| crystal | symmetry | method | density [g/cm^3] | avg. NN distance rNN [Å] | a [Å] | length of lattice vector c [Å] | avg. 1NN shell distance (Pb site) [Å] |
|---|---|---|---|---|---|---|---|
| PbYGaO₄ | I4mm, no. 107 | DFT-PBE | 7.469 | 2.073 | 3.714 | 13.86 | 2.189 |